Crystal	Symmetry	Case	Theory	Remark	Result	experiment
monoclinic C₃N₂H₄I	C2/m	-	DFT (LDA)	doubtful	hole mass (harmonic mean over directions) 2.651 m_e	-
monoclinic ordered K₂PdTe₁.₅Se₀.₅	Cm	-	DFT-PBEsol	-	hole mass (harmonic mean over directions) 1.639 m_e; shear modulus (Hill average) 6.21 GPa; Young's modulus (Hill average) 17.20 GPa; highest zone-centre vibration of the computed cell 214.0 cm⁻¹; energy of mixing from K2PdSe2 and K2PdTe2 in the Cmc21 structure 9.374 meV/atom; Poisson's ratio (Hill average) 0.384	-
monoclinic Br₂FKSn	P2₁/m	free-standing 2D crystal, 2 layers thick	vdW-DF2	-	hole mass (harmonic mean over directions) 1.213 m_e	-
tetragonal Br₂Cs₂I₄U	I4/mmm	-	DFT-r2SCAN	doubtful: the gap is so narrow that the bands may be inverted	hole mass (harmonic mean over directions) 2.126 m_e	-
monoclinic ordered InSe₀.₇₅S₀.₂₅	P2/m	-	vdW-DF2	-	hole mass (harmonic mean over directions) 0.162 m_e	-
hexagonal RbLiMoO₄ (rubidium lithium molybdate)	P6₃	-	DFT-r2SCAN	doubtful	hole mass (harmonic mean over directions) 5.269 m_e	-
InGaLu2O6	C2/m	-	optB88-vdW	-	hole mass (harmonic mean over directions) 1.087 m_e	-
rhombohedral Ag₆AsO₆P	R3	-	WC	-	hole mass (harmonic mean over directions) 0.926 m_e; energy of mixing from Ag3AsO3 and Ag3PO3 in the R3c structure 7.980 meV/atom	-
rhombohedral ordered Hf₀.₂₅Zr₀.₇₅S₂	R3̄m	-	rev-vdW-DF2	-	hole mass (harmonic mean over directions) 0.746 m_e	-
chalcopyrite CdGeAs2	I-42d	-	mBJ	-	hole mass (harmonic mean over directions) 0.112 m_e	hole mass = 0.3 m_e (chalcopyrite, 300 K)
monoclinic BrCl₂CsHg	P2₁/m	-	DFT-PBEsol	-	hole mass (harmonic mean over directions) 1.085 m_e; shear modulus (Hill average) 3.42 GPa; Young's modulus (Hill average) 8.89 GPa; highest zone-centre vibration of the computed cell 262.3 cm⁻¹; Poisson's ratio (Hill average) 0.301; longitudinal speed of sound in a polycrystal 1.647 km/s	-
W2Mo3S6Se4	Cm	sheet, 1 layer	rVV10	-	hole mass (harmonic mean over directions) 0.565 m_e	-
monoclinic BiO₂SbSr₂Te₃	Cm	-	DFT-PBEsol	-	hole mass (harmonic mean over directions) 0.305 m_e; energy of mixing from Sr2Bi2O2Te3 and Sr2Sb2O2Te3 in the C2/m structure -0.335 meV/atom	-
triclinic ordered Mg₀.₆Cd₀.₂Hg₀.₂Se₀.₂Te₀.₈	P1	-	TASK	-	hole mass (harmonic mean over directions) 0.566 m_e	-
orthorhombic GeS₄Sr₂	Fddd	-	DFT-PBEsol	-	hole mass (harmonic mean over directions) 0.857 m_e	-
monoclinic ordered InTe₀.₅Se₀.₅	Cm	free-standing 2D crystal, 1L nanosheet	rVV10	-	hole mass (harmonic mean over directions) 0.829 m_e	-
orthorhombic ordered Na₂.₅Li₀.₅BiO₄	Cmmm	-	DFT-r2SCAN	doubtful	hole mass (harmonic mean over directions) 2.547 m_e	-
trigonal ordered AlAs₀.₅Sb₀.₅	P3m1	-	DFT-r2SCAN	-	hole mass (harmonic mean over directions) 0.277 m_e	-
monoclinic Cl₂O₂Pb₂Sr	C2/m	-	DFT-HSE06	doubtful	hole mass (harmonic mean over directions) 2.447 m_e	-
Pd3V2S8	P-3m1	-	r²SCAN+D3(BJ)-ATM	-	hole mass (harmonic mean over directions) 1.134 m_e	-
orthorhombic As₅B₄Ga	Imm2	-	WC	doubtful	hole mass (harmonic mean over directions) 0.255 m_e	-
tetragonal BeAg₂SnS₄ (beryllium silver tin sulfide)	I4̄	-	DFT-PBEsol	-	hole mass (harmonic mean over directions) 0.472 m_e	-
Rb4GeO4	P-1	-	DFT-PBEsol	-	hole mass (harmonic mean over directions) 4.111 m_e	-
tetragonal Li₄Sr₄BiSb₃ (lithium strontium bismuth antimonide)	I4mm	-	DFT-r2SCAN	-	hole mass (harmonic mean over directions) 0.284 m_e; shear modulus (Hill average) 25.18 GPa; Young's modulus (Hill average) 60.79 GPa; energy of mixing from LiSrBi and LiSrSb in the P4/nmm structure 1.226 meV/atom; Poisson's ratio (Hill average) 0.207; longitudinal speed of sound in a polycrystal 3.822 km/s	-
AgGaOS	P21/c	-	DFT (LDA)	-	hole mass (harmonic mean over directions) 1.067 m_e	-
monoclinic Hf₂ZrSe₆ (hafnium zirconium selenide)	C2/m	free-standing 2D crystal, 2 layers thick	rev-vdW-DF2	-	hole mass (harmonic mean over directions) 0.176 m_e	-
Cs2K2CdAsP	R3m	-	DFT (LDA)	-	hole mass (harmonic mean over directions) 1.142 m_e; energy of mixing from Cs2K2CdP2 and Cs2K2CdAs2 in the R-3m structure 0.751 meV/atom	-
tetragonal CuCd₂AlS₄ (copper cadmium aluminum sulfide)	I4̄	-	DFT-r2SCAN	-	hole mass (harmonic mean over directions) 0.629 m_e; shear modulus (Hill average) 25.18 GPa; Young's modulus (Hill average) 67.69 GPa; elastic constant C11 95.03 GPa; elastic constant C12 63.56 GPa; elastic constant C13 61.88 GPa	-
cubic Ba₄BiHg₄K₄Sb₃	P4̄3m	-	r²SCAN+D3(BJ)	-	hole mass (harmonic mean over directions) 0.328 m_e	-
rhombohedral NaSSeY	R3m	-	DFT-PBEsol	-	hole mass (harmonic mean over directions) 0.499 m_e; shear modulus (Hill average) 28.91 GPa; Young's modulus (Hill average) 71.36 GPa; elastic constant C11 100.7 GPa; elastic constant C12 26.77 GPa	-
tetragonal AgCuMgS₄Ti	I4̄	-	DFT-PBEsol	-	hole mass (harmonic mean over directions) 1.161 m_e; shear modulus (Hill average) 15.36 GPa; Young's modulus (Hill average) 43.07 GPa; elastic constant C11 88.28 GPa; elastic constant C12 63.71 GPa; elastic constant C13 67.28 GPa	-
monoclinic AgBi₂FO₃	P2₁/m	-	optPBE-vdW	-	hole mass (harmonic mean over directions) 1.231 m_e	-